Simulation summary

[HSE06] β-Si3N4 in P63/m, P on Si's site next to interstitial H, charge -1, spin 1/2, about C1 symmetry, nucleus: Si with 4 N at 1.74 to 1.75 Å, 3.0 Å from the atom with the most spin (remark: this charge is never the stable one; the isotropic part lacks core polarization): smallest-magnitude principal value of the ²⁹Si hyperfine tensor = -31.4 MHz, ²⁹Si A-tensor principal component of second-largest magnitude = -31.8 MHz, ²⁹Si principal hyperfine coupling constant of largest magnitude = -36.6 MHz